First-principles data

compound & symmetry & functional & result \\
\hline
YZn2 & Fd-3m & DFT (r2SCAN) & zz component of the Y electric-field-gradient tensor in its principal axis system 0.00 ×10²¹ V/m²; zz component of the Zn electric-field-gradient tensor in its principal axis system 2.98 ×10²¹ V/m²; asymmetry parameter of the electric field gradient at Zn 0.00; absolute value of eQV_zz/h at the zinc nucleus 8.80 MHz; highest zero-field quadrupole resonance frequency of the Zn nuclei 2.64 MHz \\
Nb$_{3}$SBrCl$_{6}$ & P3m1 & r2SCAN+rVV10 & zz component of the Nb electric-field-gradient tensor in its principal axis system -9.90 ×10²¹ V/m²; asymmetry parameter of the electric field gradient at Nb 0.06; absolute value of eQV_zz/h at the niobium nucleus 76.6 MHz; highest zero-field quadrupole resonance frequency of the Nb nuclei 12.8 MHz; zz component of the S electric-field-gradient tensor in its principal axis system -1.88 ×10²¹ V/m²; asymmetry parameter of the electric field gradient at S 0.00 \\